compound & symmetry & system & functional & remark & result \\
\hline
Ag2CuSn & No. 156 & pressure: 10 GPa & r²SCAN & - & mean density of states in a window of roughly ±0.2 eV centred on EF 0.278 states/eV per atom \\
ordered SnS0.25Se0.75 & No. 47 & - & PET-MAD-S 1.6 (machine-learned potential) & - & volume per atom 26.8 A^3/atom \\
Au2GeS3 & No. 9 & - & GGA-PBEsol & - & formation energy -0.07 eV atom⁻¹ \\
Ir2Cu & No. 140 & biaxial ε∥ = -1%, (001) plane & GGA-PBEsol & - & volume per atom 13.3 A^3/atom \\
In8SeS4Te3 & No. 35 & uniaxially strained by -1.5% along [001] & GGA-PBEsol & - & volume per atom 26.8 A^3/atom \\
TaMo3S6Se2 & No. 6 & biaxial ε∥ = +1%, (001) plane & PBE+D3(BJ) & - & cell parameter a 5.630 angstrom; length of lattice vector b 3.252 angstrom; cell length c 12.16 angstrom; ρ 6.109 g cm⁻³; mean nearest-neighbour distance 2.439 angstrom; shortest S nearest-neighbour distance 2.410 angstrom \\
B2 RuTi & No. 221 & - & GGA-PBEsol & without LO-TO splitting & top zone-centre optical mode 232 cm^-1 \\
wurtzite CdO & - & - & GGA-PBE & - & Voigt–Reuss–Hill shear modulus 18.37 GPa; VRH-averaged elastic modulus E 51.55 GPa; elastic modulus C11 120.2 GPa; elastic modulus C12 83.62 GPa; elastic modulus C13 73.97 GPa; elastic modulus C33 102.8 GPa \\